Calculated properties

We ran r2SCAN on the (101) face of CaAuGa [Pnma, No. 62] and found that its electron work function is 2.96 eV.